Computed values

GFN1-xTB (tight binding) run on WMoS2Se2 (P-6m2) (remark: doubtful: it relaxed to a cell whose proportions differ from the given one's by over 8%) finished: reciprocal of the direction-averaged inverse hole effective mass = 1.048 m₀, Voigt–Reuss–Hill shear modulus = 29.80 GPa, Young's modulus E in the Hill approximation = 75.44 GPa, elastic constant C11 = 166.5 GPa, elastic constant C12 = 31.84 GPa
DFT-HSE06 run on KBiHf2O6 (P4mm) (remark: doubtful) finished: reciprocal of the direction-averaged inverse hole effective mass = 0.796 m₀
DFT-r2SCAN run on indium bismuth telluride (InBiTe2) (R3m) finished: reciprocal of the direction-averaged inverse hole effective mass = 0.244 m₀, Voigt–Reuss–Hill shear modulus = 11.28 GPa, Young's modulus E in the Hill approximation = 28.67 GPa, elastic constant C11 = 45.15 GPa, elastic constant C12 = 17.13 GPa
TASK run on scandium silver sulfide (ScAgS2) (P3m1) (remark: doubtful) finished: reciprocal of the direction-averaged inverse hole effective mass = 0.544 m₀
DFT-r2SCAN run on silver copper vanadium telluride (Ag2CuVTe4) (P-42m) finished: reciprocal of the direction-averaged inverse hole effective mass = 0.598 m₀
DFT (LDA) run on Hg2Zn4S5Se (R3m) finished: reciprocal of the direction-averaged inverse hole effective mass = 0.230 m₀
DFT-PBEsol run on NbRuBi intermetallic (F-43m) finished: reciprocal of the direction-averaged inverse hole effective mass = 0.654 m₀, Voigt–Reuss–Hill shear modulus = 51.18 GPa, Young's modulus E in the Hill approximation = 139.3 GPa, elastic constant C11 = 252.8 GPa, elastic constant C12 = 123.7 GPa
vdW-DF2 run on Rb2YScSe2S2 (P2/m) finished: reciprocal of the direction-averaged inverse hole effective mass = 0.494 m₀, Voigt–Reuss–Hill shear modulus = 25.19 GPa, Young's modulus E in the Hill approximation = 62.47 GPa, highest Γ-point phonon frequency of the simulation cell = 251.1 cm^-1, excess enthalpy over a mechanical mixture of P2/m Rb2YScSe4 and P2/m Rb2YScS4 = 6.107 meV per atom, VRH Poisson's ratio = 0.240
DFT-r2SCAN run on Ca4GeTe5 (I4/mmm) finished: reciprocal of the direction-averaged inverse hole effective mass = 0.172 m₀
TASK run on lithium bismuth tungsten oxide (LiBiW2O8) (I-4) finished: reciprocal of the direction-averaged inverse hole effective mass = 1.537 m₀
DFT-PBEsol run on BaSr2Cd2O5 (C2/m) (remark: doubtful) finished: reciprocal of the direction-averaged inverse hole effective mass = 1.461 m₀
SOGGA11 run on SrMoSe4 (I41/a) finished: reciprocal of the direction-averaged inverse hole effective mass = 0.936 m₀
GAM run on Pb4SSe2Te (P-4m2) (remark: doubtful) finished: reciprocal of the direction-averaged inverse hole effective mass = 0.585 m₀
DFT-PBEsol run on Ca2Mg2SeS3 (Amm2) finished: reciprocal of the direction-averaged inverse hole effective mass = 0.826 m₀, highest Γ-point phonon frequency of the simulation cell = 343.4 cm^-1
EV93 run on lithium indium aluminum sulfide (Li2InAlS4) (I-4) finished: reciprocal of the direction-averaged inverse hole effective mass = 0.977 m₀
DFT-r2SCAN run on potassium lithium scandium bromide (K2LiScBr6) (I4/m) (remark: doubtful) finished: reciprocal of the direction-averaged inverse hole effective mass = 1.688 m₀
DFT-r2SCAN run on AgInGa4TeS3Se4 (Cm) finished: reciprocal of the direction-averaged inverse hole effective mass = 0.865 m₀, highest Γ-point phonon frequency of the simulation cell = 333.0 cm^-1, excess enthalpy over a mechanical mixture of P-42m AgInGa4S4Se4 and P-42m AgInGa4Te4Se4 = 0.589 meV per atom
SOGGA run on NaLu2NbO6 (R3) (remark: doubtful) finished: reciprocal of the direction-averaged inverse hole effective mass = 5.021 m₀
rMS-RPBEl run on Ag2GeSiSe4 (Fmm2) finished: reciprocal of the direction-averaged inverse hole effective mass = 0.584 m₀
r2SCAN+D3(BJ) run on KNaYScSe4 (P2/m) finished: reciprocal of the direction-averaged inverse hole effective mass = 0.432 m₀
SG4 run on rubidium tin aluminum fluoride (RbSnAlF6) (P1) finished: reciprocal of the direction-averaged inverse hole effective mass = 2.125 m₀
DFT-PBEsol run on CsBiSeTe (R3m) (remark: doubtful) finished: reciprocal of the direction-averaged inverse hole effective mass = 0.578 m₀
DFT-PBEsol run on Ba4Ge3O10 (I4/mmm) (remark: doubtful) finished: reciprocal of the direction-averaged inverse hole effective mass = 1.335 m₀
r2SCAN-L run on ZrTiS2Se2 (P3m1) finished: reciprocal of the direction-averaged inverse hole effective mass = 0.205 m₀